Computed values

* BeWO4 [P-43m]: r²SCAN+U shear modulus 76 GPa, modulus of elasticity in tension 198 GPa
* BPH4 [#144]: r²SCAN+rVV10 shear modulus 3 GPa, modulus of elasticity in tension 8 GPa
* WMoO6 [#6]: r²SCAN+rVV10 shear modulus 55 GPa, modulus of elasticity in tension 131 GPa
* PbHgS2 [#12]: PBEsol shear modulus 19 GPa, modulus of elasticity in tension 49 GPa